Within BEEF-vdW, the Mn4RhCo3(100) surface (space group I4/mmm) (d_slab = 10.1 Å) is found to have a density of electronic states g(E) within roughly 0.2 eV on either side of the Fermi level of 1.009 states/eV per atom, a spin polarisation near the Fermi level of 33.18 % and a largest atomic spin magnetic moment of 3.482 μB. A neutral Ti monovacancy (14-fold site) in Ti3PtO (space group I4/mcm) (supercell size: 40 atoms, reference: pure elements) was studied in optB88-vdW (remark: doubtful: it includes the strain energy of another functional's geometry), where its defect formation energy equals 1.04 eV. Within HSE06 hybrid DFT, a neutral Te monovacancy (site 1 of 3) in W3MoSe2Te6 (space group P-6m2) (36-atom host supercell) is found to have a calculated largest gap near EF of 0.828 eV and a calculated energy of the lowest unoccupied state relative to the highest occupied state of 0.828 eV. A neutral Te vacancy (next to 3 Ga) in AuGa5Te8 (space group P-42m) (28-atom cell, from the pure elements) was studied in PET-OMat-S+D3(BJ) (machine-learned potential), where its defect formation energy equals 1.93 eV. Within r2SCAN+rVV10, Sr2CoCuP2 (space group P-6m2) is found to have a density of electronic states g(E) within roughly 0.4 eV on either side of the Fermi level of 0.474 states/eV per atom, a spin polarisation near the Fermi level of -61.08 % and a largest atomic spin magnetic moment of 1.521 μB. A Cl atom occupying a Se lattice site in MgCd3SeTe3 (space group Amm2) (substitution level 1/4) was studied in r2SCAN meta-GGA, where its cell parameter a equals 4.595 Å, its b-axis length equals 9.109 Å, its lattice parameter c equals 12.86 Å, its average distance from the dopant site to its 4 nearest neighbors equals 2.848 Å and its change in average atomic volume equals 1.383 %. A neutral Cu interstitial in K2CdSn (space group Cmcm) (supercell size: 32 atoms, reference: pure elements) was studied in DFT (PBEsol), where its defect formation energy equals 1.23 eV. Within HSE06 hybrid DFT, W substituting for V in VCrB2 (space group Amm2) (1 in 7) is found to have a ΔE_sub of 1.37 eV. the GeHfO3(11-20) surface (space group R3m) (d_slab = 5.8 Å) was studied in SevenNet-0 (machine-learned potential), where its specific surface energy equals 0.52 J/m^2. The (101) surface of Ni4Zn (space group I4/m) (8.9 Å film) was studied in r2SCAN meta-GGA, where its density of electronic states g(E) within roughly 0.2 eV on either side of the Fermi level equals 0.906 states/eV per atom, its spin polarisation near the Fermi level equals -64.85 % and its largest atomic spin magnetic moment equals 0.813 μB. Within HSE06 hybrid DFT, Pt5NiAs (space group Pmmm) (remark: doubtful: the run may have ended in a false, metastable or unconverged electronic or spin state) is found to have a density of electronic states g(E) within roughly 0.4 eV on either side of the Fermi level of 0.371 states/eV per atom and a largest atomic spin magnetic moment of 1.571 μB. A N atom occupying an O lattice site in Li2O (space group P4_2/mnm) (substitution level 1/8) was studied in DFT (PBEsol), where its total spin magnetic moment of the cell equals 1 μB and its largest atomic spin magnetic moment equals 0.541 μB.